Computed values

| crystal | space group | theory | ⟨ħω_LO⟩ [meV] |
|---|---|---|---|
| BiSbTe3 | R3m | r²SCAN+rVV10 and r²SCAN | 15 |
| CsNdS2 | R-3m | r²SCAN+rVV10 and r²SCAN | 33 |
| SrAg2SiSe4 | I222 | r²SCAN+rVV10 and r²SCAN | 18 |
| Sr6Se5 | C2/m | r²SCAN+rVV10 and r²SCAN | 23 |
| Sr2MgP2 | Cmc21 | r²SCAN+rVV10 and r²SCAN | 36 |
| YS2 | P21/c | r2SCAN meta-GGA | 33 |
| LiSbS2 | R-3 | r2SCAN meta-GGA | 34 |
| ScInS2 | R3m | r2SCAN meta-GGA | 25 |
| BaGa4Sb2O12 | I4/m | r2SCAN meta-GGA | 56 |
| CdI2-type SiS2 | P-3m1 | r²SCAN+rVV10 and r²SCAN | 58 |
| LaNbO4 | P2/c | r2SCAN meta-GGA | 69 |
| YNbO4 | P2/c | r2SCAN meta-GGA | 75 |